| formula | symmetry | theory | orientationally averaged electronic relative permittivity ε<sub>r</sub>,∞ | polarization-averaged long-wavelength refractive index |
|---|---|---|---|---|
| tetragonal Sc<sub>2</sub>Sr<sub>3</sub>O<sub>5</sub>Te | P4/mmm, no. 123 | r2SCAN | 4.653 | 2.157 |